[GW (G0W0@PBE)] β-NaS [P63/mmc], +1% uniaxial strain along [0001]: calculated direct gap E_g,dir = 2.828 eV
[DFT-LDA] Cd3BeS3Se [R3m], applied [1-100]–[11-20] shear of +3%: calculated VBM–CBM gap = 1.23 eV